Cs2RbCo(CN)6 in P21/c, (001) facet, terminated by half a plane of Cs2N2 over C, from the bulk band edges / DFT-r2SCAN / electron affinity 1.64 eV
C6H4CuN5 in P-1, (011) facet, terminated by half a plane of H over H, from the bulk band edges / r²SCAN+rVV10 / electron affinity 2.22 eV
ordered GaSb0.75As0.25 in P-43m, (210) facet, terminated by half a plane of SbAs over Ga, from the bulk band edges / DFT-HSE06 / electron affinity 4.38 eV
MgP4 in P21/c, (001) facet, terminated by half a plane of Mg over P, from the bulk band edges / DFT-r2SCAN / electron affinity 3.96 eV
Ag2Ga2Te3Se in C2, (001) facet, terminated by Ag over Te, from the bulk band edges / DFT-HSE06 / electron affinity 4.08 eV
VSbO4 in I41md, (101) facet, terminated by half a plane of O over Sb, from the bulk band edges / DFT-HSE06 / electron affinity 3.76 eV
BaCr2(P2O7)2 in P-1, (010) surface, ending in half a plane of Ba over O, from the bulk band edges / r²SCAN+U / electron affinity 2.72 eV
BaCuV2O7 in Pnma, (101) facet, terminated by 2 O over Cu, V, 2 O and 2 O, from the bulk band edges / DFT-r2SCAN / electron affinity 6.16 eV
C22H18CuLu2N2O18 in P-1, (001) surface, ending in H (out of HO) over O (out of HO) and CO, from the bulk band edges / DFT-HSE06 / electron affinity 3.54 eV
NaN3 in R-3m, (01-12) surface, ending in N over NaN, from the bulk band edges / DFT-r2SCAN / electron affinity 0.99 eV
Zn3MnSe4 in I-42m, (110) facet, terminated by Zn2Se2 over ZnMnSe2, from the bulk band edges / DFT-HSE06 / electron affinity 3.84 eV
K4ThMo4O16 in I41/a, (101) surface, ending in O (out of KO) over K (out of KMo), Mo (out of KMo), 2 O, O, O, K (out of KO) and 2 O, from the bulk band edges / DFT-r2SCAN / electron affinity 2.52 eV
SrAgVO4 in P21/m, (101) surface, ending in O over 3 O, from the bulk band edges / DFT-HSE06 / electron affinity 2.97 eV
Sr2YRuO6 in P21/c, (10-1) surface, ending in O over O and O, from the bulk band edges / DFT-HSE06 / electron affinity 3.93 eV
2H-GaAs, (21-30) facet, terminated by GaAs over GaAs, from the bulk band edges / DFT-r2SCAN / electron affinity 4.02 eV; vs expt.: GaAs (cubic, F-43m): electron affinity = 4.07 eV
double perovskite Ba2InNbO6, (111) facet, terminated by half a plane of In over BaO3, from the bulk band edges / DFT-HSE06 / electron affinity -0.10 eV
Co2(OH)3Cl in C2/m, (100) surface, ending in O2H2 over 2 Co, from the bulk band edges / r²SCAN+U / electron affinity 2.58 eV
Ba5Si2N6 in P212121, (021) facet, terminated by 2 Ba over Ba, N, N and 2 Ba, from the bulk band edges / DFT-HSE06 / electron affinity -0.14 eV
Sr6CaZr(BO3)6 in R-3, (10-11) facet, terminated by Sr over 2 O, from the bulk band edges / DFT-HSE06 / electron affinity -0.42 eV
ordered In0.25Ga0.75As in P-43m, (210) facet, terminated by As over InGa, from the bulk band edges / r²SCAN+rVV10 / electron affinity 4.06 eV
scheelite LuNbO4 in I41/a, (001) facet, terminated by 2 O over LuNb, from the bulk band edges / DFT-r2SCAN / electron affinity 3.62 eV
BaTiO3 in C2221, (010) facet, terminated by 2 O over Ba2Ti2O2, from the bulk band edges / DFT-HSE06 / electron affinity 2.05 eV; vs expt.: BaTiO3 (phase not stated): electron affinity = 3.82 eV (conduction band minimum relative to vacuum)
Gd5Y11O24 in P1, (001) facet, terminated by Y3O4 over GdO2, from the bulk band edges / DFT-r2SCAN / electron affinity 0.61 eV
RbGd2CuS4 in Cmcm, (001) facet, terminated by RbCuS over S, from the bulk band edges / DFT-r2SCAN / electron affinity 2.81 eV
MgNiO3 in R-3, (10-14) facet, terminated by O over 2 O, from the bulk band edges / r²SCAN+U / electron affinity 5.70 eV
BaAu2GeSe4 in I222, (001) facet, terminated by AuSe2 over BaGe, from the bulk band edges / DFT-HSE06 / electron affinity 4.05 eV
Rb2Li2GeO4 in P-1, (010) facet, terminated by Li over Rb, O and O, from the bulk band edges / DFT-r2SCAN / electron affinity -1.26 eV
Li4UO5 in I4/m, (101) facet, terminated by O over Li, O and U, from the bulk band edges / DFT-HSE06 / electron affinity 2.37 eV
MnCrO4 in Cmcm, (112) facet, terminated by O over O, O and CrO, from the bulk band edges / DFT-HSE06 / electron affinity 5.55 eV
ordered Ba0.8Sr0.2F2 in I4/m, (121) facet, terminated by F over 4 F, from the bulk band edges / DFT-HSE06 / electron affinity 0.18 eV
Zn4P6N12Te in I-43m, (110) facet, terminated by half a plane of P over 2 N, from the bulk band edges / DFT-HSE06 / electron affinity 1.74 eV
Ba3In2O6 in I4/mmm, (101) facet, terminated by InO over O, from the bulk band edges / DFT-r2SCAN / electron affinity 3.08 eV